[r2SCAN molecular dynamics] α-cristobalite SiO₂(101) with 4.9 single silanols per nm², one impact of a neutral 25 eV Ar atom, 0° off-normal, 0 K slab, initial line of flight 0.60 Å from H (0.1 Å above z = 0) and 1.31 Å from O (0.3 Å below), depth z positive into the slab from the outermost host atom (remark: the total energy wasn't well conserved; one trajectory, not a mean): kinetic energy (KE) of the bombarding particle after 33.9 fs = 12.51 eV, kinetic energy (KE) of the bombarding particle after 42.4 fs = 9.48 eV, kinetic energy (KE) of the bombarding particle after 63.4 fs = 5.91 eV, kinetic energy (KE) of the bombarding particle after 94.3 fs = 2.37 eV, kinetic energy (KE) of the bombarding particle after 137.4 fs = 0.50 eV, kinetic energy (KE) of the bombarding particle after 218 fs = 0.06 eV
[r2SCAN] TiSi₂ [No. 63], free-standing 0.95 nm diameter [001] nanowire, wire stoichiometry Ti₆Si₁₂, 18-atom 1D unit cell, axial current, 300 K, resolved by projection on spheres around the atoms (remark: magnetic here, unlike the bulk, perhaps spuriously; its moments gain little, and may vanish with more k-points): relative contribution of under-coordinated atoms to the ballistic conductance = 70.0 %
[rev-vdW-DF2] TaN(101̄1) surface reaction Ta(CH₃O)₂(NH₃)* → Ta(CH₃O)₂(NH₂)* + H* (ε phase, N-terminated slab) (remark: this method missed its lab check): activation energy from the adsorbed reactant = 0.63 eV
[r2SCAN+rVV10] clean Mo(110), band of the in-plane vibration of H bonded to three Mo (the 2nd highest in wavenumber of 3 such; 3 modes per cell) at the reacting site after the step SiH2* → SiH* + H* (earlier: SiH4 dissociates at its bond to H, then the fragment gives H to the face), in-plane cell area of 1.1 nm² (remark: not checked against measurements; the product may have lower forms): IR intensity per cell with the field normal to the surface = 0.1 km/mol
[HSE06 on r2SCAN geometries] amorphous oxide of In and Zn in the atomic ratio 1:3, O atom (bonded to 2 In and 1 Zn; 3.09 Å from the defect) at an O vacancy with one H 3.7 Å away (charge -1; as H on metal; the missing O was bonded to 4 Zn; the metals nearest to the vacant site are Zn at 1.3 Å, Zn at 1.7 Å, Zn at 1.7 Å, Zn at 2.8 Å and In at 3.3 Å) (remark: such values missed their lab check; a learned potential made the glass; it may ionize in a larger cell; metals trap two of the electrons, and in HSE06 such forms are almost never as stable as charge +1; includes a lasting rearrangement of the glass): ¹⁷O C_Q = 4.24 MHz
[rev-vdW-DF2] isolated Pd atom on F–Si(111) with one F bonded to every outermost Si atom (remark: the same calculation in r2SCAN+rVV10 missed its lab check on metal adatoms; the adatom is metastable, as it's lower once it enters or rearranges the surface; it lies within the top layers, so is no ordinary adatom; an idealized termination): adsorption energy referenced to the isolated gas-phase atom (negative if bound) = -3.092 eV
[HSE06] Ga dangling bond back-bonded to three As atoms near the Al₂O₃/In₀.₅Ga₀.₅As(110) interface, 1.2 Å into the In0.5Ga0.5As from interface 1, the upper (110) face of In0.5Ga0.5As against Al2O3, total charge 0, reaction: Ga• + NH3 → Ga-NH2 + H (remark: one path at one site in one model; the dangling bond's spin starts on another atom; the released atom ends up bonded, not free; not checked against measurements): ΔE‡ (forward) = 1.15 eV, activation energy for the reverse reaction, Ea,r = 1.82 eV, ΔE = E_final − E_initial = -0.67 eV
[PBEsol ΔSCF on r2SCAN+rVV10 geometries] bare TiO₂ anatase (101) surface, C atom (bonded to 2 H and 2 C; one of 2 alike) of intact adsorbed BuSH, adsorbed at an areal density of 0.86/nm² (remark: not checked against measurements): core-level C 1s binding-energy shift (relative to C bonded to 2 H and 2 C in gaseous BuSH, the lower in binding energy of 2 such) = -0.54 eV